{"formula": "ScAl", "sg": "Pm-3m", "case": "Sb diffusion via vacancies, occupying the Sc lattice site, associated with a missing Sc atom", "xc": "optB86b-vdW on r2SCAN geometries", "remark": "not checked against measurements; the whole cell distorts, so it may depend on the cell's size; an upper bound; activation energies built on it missed their lab check", "migration energy for three-dimensional diffusion [eV]": 1.39, "energy of the highest solute–vacancy exchange transition state above the lowest-energy solute–vacancy pair [eV]": 1.19}
{"formula": "Mo3Si", "sg": "Pm-3n", "case": "Ti diffusing interstitially", "xc": "r2SCAN", "remark": "not checked against measurements", "migration energy for three-dimensional diffusion [eV]": 1.00, "highest saddle-point energy along the Ti diffusion path relative to bulk Ti [eV]": 7.64, "ΔE (true interstitial − most stable form, on a host atom's site) [eV]": 0.11, "diffusion barrier between interstitial sites, excluding paths that rest on a host atom's site [eV]": 0.89}
{"formula": "ZrC", "sg": "Fm-3m", "case": "Mn diffusion via vacancies, occupying the C lattice site, associated with a missing C atom", "xc": "r2SCAN", "remark": "not checked against measurements; a lower path may be missing; activation energies built on it missed their lab check", "migration energy for three-dimensional diffusion [eV]": 2.42, "energy of the highest solute–vacancy exchange transition state above the lowest-energy solute–vacancy pair [eV]": 2.42}
{"formula": "zinc-blende ZnS", "sg": "F-43m", "case": "Li migration by the interstitial mechanism, path: the lowest for long-range travel, charge +1", "xc": "HSE06", "remark": "not checked against measurements", "migration barrier [eV]": 0.59, "migration volume ΔVm = ∂Em/∂P [Å^3]": 1.3, "strain derivative of the migration barrier for biaxial strain in the (001) plane (tensile positive) [meV/%]": -5, "lower limit over orientations of the slope of hopping barrier versus tensile strain, uniaxial loading along [110] [meV/%]": -10, "(∂Em/∂ε)_max over orientations, uniaxial stress along [110], tension positive [meV/%]": 5}
{"formula": "NbSi2", "sg": "P6222", "case": "W migration by the interstitial mechanism", "xc": "optB86b-vdW on r2SCAN geometries", "remark": "not checked against measurements", "migration energy for three-dimensional diffusion [eV]": 0.86, "highest saddle-point energy along the W diffusion path relative to bulk W [eV]": 5.84}
{"formula": "diffusion of the interstitial O in bulk CoSi2", "xc": "RPBE+D4", "remark": "the same calculation in r2SCAN missed its lab check", "migration energy [eV]": 0.88}
{"formula": "Nb2N", "sg": "P-31m", "case": "Ga diffusing interstitially", "xc": "optB86b-vdW on r2SCAN geometries", "remark": "not checked against measurements", "Em in the (001) plane [eV]": 1.60, "migration energy for three-dimensional diffusion [eV]": 3.11, "highest saddle-point energy along the Ga diffusion path relative to bulk Ga [eV]": 5.97, "ΔE (true interstitial − most stable form, on a host atom's site) [eV]": 0.40, "diffusion barrier between interstitial sites, excluding paths that rest on a host atom's site [eV]": 1.20}
{"formula": "HfB2", "sg": "P6/mmm", "case": "Na diffusion via vacancies, occupying the Hf lattice site, associated with a missing Hf atom", "xc": "RPBE on r2SCAN geometries", "remark": "not checked against measurements; activation energies built on it missed their lab check", "Em in the (001) plane [eV]": 5.27, "upper-bound activation energy for migration in three dimensions [eV]": 8.55, "energy of the highest solute–vacancy exchange transition state above the lowest-energy solute–vacancy pair [eV]": 2.20}
{"formula": "Ta2AlC", "sg": "P63/mmc", "case": "Ti diffusion via vacancies, starting from an Ti_Al–V_Al pair, whose minimum-energy arrangement puts Ti on the Ta sublattice", "xc": "r2SCAN", "remark": "not checked against measurements; activation energies built on it missed their lab check", "Em in the (001) plane [eV]": 1.42, "energy of the highest solute–vacancy exchange transition state above the lowest-energy solute–vacancy pair [eV]": 1.42}
{"formula": "NbC", "sg": "Fm-3m", "case": "Ge diffusion via vacancies, occupying the Nb lattice site, associated with a missing Nb atom", "xc": "PBEsol on r2SCAN geometries", "remark": "not checked against measurements; the ideal crystal is unstable in this method; activation energies built on it missed their lab check", "migration energy for three-dimensional diffusion [eV]": 4.44, "energy of the highest solute–vacancy exchange transition state above the lowest-energy solute–vacancy pair [eV]": 1.37}
{"formula": "diffusion of the Ni vacancy along the coincidence interface of NiAl(110) with N-terminated wurtzite AlN(000-1)", "case": "8:11 surface unit cells, twist angle 12.4°, in-plane strain in AlN of 3.7% and -2.7%", "xc": "RPBE", "remark": "the same calculation in r2SCAN missed its lab check; an idealized interface", "activation energy for migration along [001] [eV]": 2.19, "activation energy for migration along [1-10] [eV]": 2.19, "lowest activation energy for migration along the boundary minus that in the bulk [eV]": -0.19, "migration barrier in the easiest direction minus the bulk's, plus the segregation energy [eV]": -1.36}
{"formula": "zircon-type ZrSiO4", "case": "Al diffusing interstitially, path: the lowest for long-range travel along one line, charge +3", "xc": "r2SCAN", "remark": "not checked against measurements", "migration barrier [eV]": 0.49, "migration volume ΔVm = ∂Em/∂P [Å^3]": 2.7, "strain derivative of the migration barrier for biaxial strain in the (001) plane (tensile positive) [meV/%]": -78, "change in migration barrier per unit tensile strain, uniaxial stress along [100] [meV/%]": -37}
{"formula": "ZrN", "sg": "Fm-3m", "case": "Cd diffusion via vacancies, occupying the N lattice site, associated with a missing N atom", "xc": "optB86b-vdW on r2SCAN geometries", "remark": "not checked against measurements; activation energies built on it missed their lab check", "migration energy for three-dimensional diffusion [eV]": 3.43, "energy of the highest solute–vacancy exchange transition state above the lowest-energy solute–vacancy pair [eV]": 2.43}
{"formula": "RhSi", "sg": "Pnma", "case": "Y diffusion via vacancies, Rh-site species + V_Rh pair, cell setting with b < a < c", "xc": "optB86b-vdW on r2SCAN geometries", "remark": "not checked against measurements; an upper bound; activation energies built on it missed their lab check", "Em along [010] [eV]": 2.36, "upper-bound activation energy for migration in three dimensions [eV]": 2.82}
{"formula": "Ti2CN", "sg": "I41/amd", "case": "Cd diffusion via vacancies, ordered compound, not a random alloy, X_Ti–V_Ti pair (X = migrating atom)", "xc": "r2SCAN", "remark": "not checked against measurements; activation energies built on it missed their lab check", "migration energy for three-dimensional diffusion [eV]": 4.20, "energy of the highest solute–vacancy exchange transition state above the lowest-energy solute–vacancy pair [eV]": 1.52}
{"formula": "diffusion of the pair of substitutional Ti and a vacancy on Rh sites along the Σ5 (310)[001] symmetric tilt grain boundary in CsCl-type RhAl", "xc": "PBEsol", "remark": "not checked against measurements; a path might leave an antisite behind; may depend on the cell's width", "activation energy for migration along [1-30] [eV]": 4.71}